DFT results

When an ordered monolayer of the phosphonic acid C12H27O3P (R-PO(OH)2 → RPO3* + H2, R = dodecyl) on bare (111)-oriented rhodium surface (areal density 4.6 nm⁻², 2-molecule supercell) is calculated with BEEF-vdW on rev-vdW-DF2 geometries (remark: not checked against measurements), the average reaction energy per adsorbate (uncoated surface and gas as reference, negative = favourable) is -0.85 eV and the work function of the unfunctionalized surface is 5.36 eV.
When the second intermediate in the aqueous cleavage of the B-O bond of BF2-OSi(OH)3 (a cluster model of borosilicate glass) by H2F3⁻ (3 further explicit waters, etchant at 1 mol/L, associative path; at this point: adduct) is calculated with B3LYP-D4/C-PCM, the B–O(leaving group) distance is 1.529 Å.
When an O atom (bonded to 3 Ga; 3.33 Å from the defect) at an O vacancy holding one H (charge +1; as H on metal; the missing O was bonded to 1 Ga and 3 Zn; nearest metals Zn at 1.8 Å, Zn at 1.9 Å, Zn at 2.8 Å, Ga at 3.0 Å and Zn at 3.2 Å) in amorphous Ga-Zn oxide (Ga:Zn = 1:2) is calculated with LAK on r2SCAN geometries (remark: such values missed their lab check; a learned potential made the glass; includes a lasting rearrangement of the glass), the ¹⁷O quadrupolar coupling constant C_Q is 5.49 MHz.
We ran PBEsol on HSE06 geometries on a substitutional Pt dopant (PtGe) in diamond-cubic Ge (at the measured lattice, charge +1, spin 1/2, about C3v symmetry, nucleus: Ge with 4 Ge at 2.44 to 2.46 Å, 4.05 Å from the atom with the most spin, mean of 3 alike) (remark: sensitive to the k-mesh) and found that its spin density integrated over the atom's Voronoi cell is 0.034 electrons.
We ran r²SCAN on a single additional In atom in Ti5Si3 in P63/mcm, hexagonal (having replaced one Si by kick-out, that Si pushed off its site) and found that its atomic magnetic moment of indium is 0 Bohr magnetons, its trace of the relaxation volume tensor is 22.3 Å³, its closest In-Ti contact is 2.70 Å and its closest In-Si contact is 2.99 Å.
When the gas-phase formation of Mo(CH3)3F3 and Al(CH3)2F from Mo(CH3)2F4 and Al(CH3)3 via ligand exchange is calculated with ωB97M-V//ωB97X-D3(BJ) (remark: not checked against measurements; a lower saddle may exist), the enthalpic barrier at 298 K from infinitely separated reactants along the singlet reaction path is -33.7 kJ/mol.
We ran r2SCAN+rVV10 on a C atom (in C6H18N3Sn; bonded to 3 H and N; one of 6 alike) of the adsorbed product of the step O-H* + Sn(NMe2)4 → O-Sn(NMe2)3* + HNMe2 on Si(100)-(2×1), with one OH and one H on each dimer, and every OH on the same side of the row (coverage 0.85 per nm²) (remark: the surface is metastable, as it has a lower form; the product may have lower forms) and found that its shortest C–H bond is 1.09 Å, its longest C–H bond length is 1.10 Å, its interatomic distance between bonded C and N atoms is 1.45 Å and its vertical distance above the highest heavy atom of the adsorbate-free surface is 3.0 Å.
We ran GGA-PBEsol on perovskite SrHfO3 with 1 Zn for Hf and 1 O vacancy in 8 formula units (lowest arrangement found, stress-free, space group P1, pseudocubic axes a ≤ b ≤ c, single domain at 0 K and fixed strain) (remark: the same calculation in r2SCAN+rVV10 missed its lab check) and found that its average static dielectric constant is 26.6, its static k-value in the a direction is 28.7, its εb(0) is 26.0 and its c-axis static dielectric constant is 25.2.